SnSi2O6 (space group C2), on the lattice of Si2GeO6 by DFT-PBE (remark: doubtful) => reciprocal of the direction-averaged inverse hole effective mass 2.778 m_0
orthorhombic LaYO₃ (space group Pnma), started as Pna21 by MACE-MPA-0 (machine-learned potential) => energy relative to the Cm phase -19.61 meV atom⁻¹
Ga2NAs (space group P-4m2) by PET-OMat-S (machine-learned potential) => wavenumber of the lowest-lying optical phonon at the Brillouin zone centre (negative if imaginary) 106.5 cm-1
tetragonal Sr₂HfPbO₆ (space group P4/m) by r2SCANh => computed electronic band gap 2.7 eV
InGaAlN3 (space group Cmc21), at 10 GPa by HSE06@PBE => computed minimum direct band gap 2.877 eV
cubic ordered Zn₀.₂₅Cd₀.₇₅Se (space group P-43m) by DFT-r2SCAN => formation energy -0.8 eV/atom
VFe2Sn (space group I4/mmm), +0.5% biaxial strain in the (100) plane by DFT-PBE => near-Fermi-level density of states (DOS, window half-width ≈ 0.4 eV) 0.767 states/eV per atom, largest single-site spin moment (m_max) 1.480 μ_B, strain energy 0.563 meV atom⁻¹, direction-averaged in-plane stress σ_ip (positive for tension) 1.462 GPa
monoclinic HfTi₂V₃N₆ (space group C2/m) by DFT (LDA) (remark: doubtful: it includes the strain energy of another functional's geometry) => formation energy -2.0 eV/atom
cubic SmLa (space group Pm-3m) by SevenNet-0 (machine-learned potential) (remark: without LO-TO splitting) => ω_max(Γ) 67 cm-1
MnVAsP (space group P3m1), at 1.5 GPa by DFT (LDA) => near-Fermi-level density of states (DOS, window half-width ≈ 0.2 eV) 0.776 states/eV per atom, average electron speed at the Fermi level 2.188 10⁵ m/s, spin polarization near the Fermi level 12.80 %, largest single-site spin moment (m_max) 1.486 μ_B
trigonal ordered W₀.₅Mo₀.₅Al₅ (space group P312) by EAM (force field) => wavenumber of the lowest-lying optical phonon at the Brillouin zone centre (negative if imaginary) 46.15 cm-1
monoclinic ordered ZnGa₀.₅Al₁.₅O₄ (space group Cm), +0.8% biaxial strain in the (100) plane by SCAN => electron effective mass m* 0.32 m_0
Ti2NbVSi8 (space group C222) by DFT-PBE => near-Fermi-level density of states (DOS, window half-width ≈ 0.4 eV) 0.329 states/eV per atom
monoclinic Sc₂InN₃ (space group C2/m) by DFT (LDA) => distance from scandium to the closest atom in its first coordination shell 2.155 angstrom, longest center-to-vertex distance in the Sc coordination polyhedron 2.270 angstrom
CsCl-type CuZr, -1.5% biaxial strain in the (111) plane by DFT (LDA) => computed electronic band gap 0.0 eV
orthorhombic ordered Ge₀.₅Si₀.₅O₂ (space group Cmmm), +1.2% uniaxial strain along [001] by DFT-PBEsol => longest center-to-vertex distance in the Ge coordination polyhedron 1.915 angstrom, average transverse strain -0.380 %